DFT results

Crystal  Case  Method  Remark  Length of the new Hf-O bond in the product [Å]
SiO₂(101) surface (α-cristobalite) bearing 4.9 OH/nm² as single silanols  reaction Mg-O-H* + Hf(NMe2)4 → Mg-O-Hf(NMe2)3* + HNMe2 (next cycle's ligand exchange; following O-H* + MgCp2 → O-Mg(C5H5)* + CpH and then O-Mg(C5H5)* + H2O → O-Mg(OH)* + CpH; the grafted Mg is bonded to two O and one OH of the surface), cell cross-section 1.63 nm² parallel to the surface  r²SCAN+rVV10  the reference surface relaxed to a lower form  1.89